{"compound": "fluorinated α-Al2O3(0001), θ(F) = 10.2 nm⁻²", "system": "reaction Al* + F* + HNMe2(g) → Al(NMe2)* + HF(g) at a top Al atom (originally bonded to 3 F and 3 O), 1.37 nm² supercell with the surface rebuilt", "method": "r2SCAN+rVV10", "remark": "not checked against measurements; the surface has many rebuilt forms, and lower ones may exist", "reaction energy of ligand uptake [eV]": 0.01}
{"compound": "ScF3(100) at its fivefold site", "system": "reaction Sc(NH2)2* + F* + NH3(g) → Sc(NH2)3* + HF(g) at a top Sc atom (originally bonded to 5 F), 1.62 nm² cell", "method": "HSE06-D3(BJ)//r2SCAN+rVV10", "remark": "not checked against measurements; a state may be metastable; includes a rearrangement of the surface", "reaction energy of ligand uptake [eV]": 1.43}
{"compound": "CuCl (110) surface", "system": "reaction Cu* + Cl* + HCOOH(g) → Cu(HCOO)* + HCl(g) at a top Cu atom (originally bonded to 3 Cl), cell area 1.60 nm²", "method": "HSE06-D3(BJ)//r2SCAN+rVV10", "remark": "not checked against measurements; the whole slab distorted, so it may not be the real surface", "reaction energy of ligand uptake [eV]": 1.04}
{"compound": "beta-ZrF4 (-111)", "system": "reaction ZrBr3* + F* + SiBr4(g) → ZrBr4* + SiFBr3(g) at a top Zr atom (originally bonded to 6 F), cell area 1.80 nm²", "method": "HSE06-D3(BJ)//r2SCAN+rVV10", "remark": "not checked against measurements; a state may be metastable", "reaction energy of ligand uptake [eV]": 0.34}
{"compound": "beta-PbF2 (111)", "system": "reaction Pb* + F* + C2H6(g) → Pb(C2H5)* + HF(g) at a top Pb atom (originally bonded to 7 F), cell area 1.35 nm²", "method": "ωB97M-V//r2SCAN+rVV10", "remark": "not checked against measurements; may include a rearrangement of the surface", "reaction energy of ligand uptake [eV]": 2.25}
{"compound": "fluorinated monoclinic ZrO2(-111) surface at a F coverage of 18.0 nm⁻²", "system": "reaction Zr* + F* + Hhfac(g) → Zr(hfac)* + HF(g) at a top Zr atom (originally bonded to 6 F; already out on the surface, 6.4 Å from its lattice site), 1.33 nm² supercell with the surface rebuilt", "method": "r2SCAN+rVV10", "remark": "not checked against measurements; the surface has many rebuilt forms, and lower ones may exist; the surface is metastable, as it has a lower form", "reaction energy of ligand uptake [eV]": -0.58}
{"compound": "clean CoO(100)", "system": "reaction CoCl2* + CO(g) → CoCl2(CO)* at a top Co atom (originally bonded to 5 O), cell area 1.42 nm²", "method": "HSE06-D3(BJ)//r2SCAN+rVV10", "remark": "not checked against measurements; a state may be metastable; another spin state is close in energy; its electronic state is in doubt", "reaction energy of ligand uptake [eV]": 0.99}
{"compound": "ZnF2 (110) surface", "system": "reaction Zn* + F* + Htfac(g) → Zn(tfac)* + HF(g) (tfac = trifluoroacetylacetonate) at a top Zn atom (originally bonded to 5 F), cell area 1.65 nm²", "method": "HSE06-D3(BJ)//r2SCAN+rVV10", "remark": "not checked against measurements", "reaction energy of ligand uptake [eV]": -0.38}
{"compound": "Y2O3 (bixbyite), (111) surface, no adsorbates", "system": "reaction YCl3(THF)* + THF(g) → YCl3(THF)2* at a top Y atom (originally bonded to 5 O), cell area 1.94 nm²", "method": "rev-vdW-DF2//r2SCAN+rVV10", "remark": "not checked against measurements; a state may be metastable", "reaction energy of ligand uptake [eV]": -0.46}
{"compound": "clean (010)-oriented β-Ga2O3 slab", "system": "reaction GaCl3* + NMe3(g) → GaCl3(NMe3)* at a top Ga atom (originally bonded to 3 O), cell area 1.37 nm²", "method": "RPBE//r2SCAN+rVV10", "remark": "not checked against measurements; a state may be metastable; the surface is metastable, as it has a lower form", "reaction energy of ligand uptake [eV]": 0.06}
{"compound": "β-ZrF4(100) with one ZrF4 adunit", "system": "reaction ZrH* + F* + H2(g) → ZrH2* + HF(g) at the added Zr atom (originally bonded to 6 F), cell area 1.54 nm²", "method": "rev-vdW-DF2//r2SCAN+rVV10", "remark": "not checked against measurements", "reaction energy of ligand uptake [eV]": 1.85}
{"compound": "SnF4 (001) surface", "system": "reaction Sn(dmae)2* + F* + Hdmae(g) → Sn(dmae)3* + HF(g) (dmae = 2-dimethylaminoethoxide) at a top Sn atom (originally bonded to 6 F), cell area 1.65 nm²", "method": "RPBE//r2SCAN+rVV10", "remark": "not checked against measurements; a state may be metastable; crowded by its periodic images", "reaction energy of ligand uptake [eV]": 0.65}
{"compound": "GaF3(01-12) slab at its fivefold-coordinated site", "system": "reaction Ga(C2H5)2* + F* + C2H6(g) → Ga(C2H5)3* + HF(g) at a top Ga atom (originally bonded to 5 F), cell area 2.01 nm²", "method": "RPBE//r2SCAN+rVV10", "remark": "not checked against measurements; a state may be metastable", "reaction energy of ligand uptake [eV]": 1.47}
{"compound": "(010) YF3 with one additional YF3 unit", "system": "reaction Y* + F* + Al(CH3)3(g) → Y(CH3)* + AlF(CH3)2(g) at the added Y atom (originally bonded to 6 F), cell area 1.66 nm²", "method": "RPBE//r2SCAN+rVV10", "remark": "not checked against measurements", "reaction energy of ligand uptake [eV]": 0.64}
{"compound": "(0001) surface of GaN with an F : top-Ga ratio of 3 : 4", "system": "reaction Ga(Me2amd)2* + F* + H(Me2amd)(g) → Ga(Me2amd)3* + HF(g) (Me2amd = N,N'-dimethylacetamidinate) at a top Ga atom (originally bonded to 3 N and 3 F), cell area 1.40 nm²", "method": "HSE06-D3(BJ)//r2SCAN+rVV10", "remark": "not checked against measurements; a state may be metastable; the polar slab has an unscreened field", "reaction energy of ligand uptake [eV]": 0.13}
{"compound": "fluorinated bixbyite In2O3(111), with 3.4 F per nm²", "system": "reaction In(dmae)* + F* + Hdmae(g) → In(dmae)2* + HF(g) (dmae = 2-dimethylaminoethoxide) at a top In atom (originally bonded to 3 O and 3 F), 1.78 nm² cell", "method": "RPBE//r2SCAN+rVV10", "remark": "not checked against measurements; a state may be metastable; crowded by its periodic images", "reaction energy of ligand uptake [eV]": 1.27}